Cu2Pt2S3Te (space group #139) was studied in PBEsol (remark: doubtful: the cell and its end members may not have kept one structure), where its energy of mixing from PtCuTe2 and PtCuS2 in the P4/mmm structure equals 65.79 meV/atom.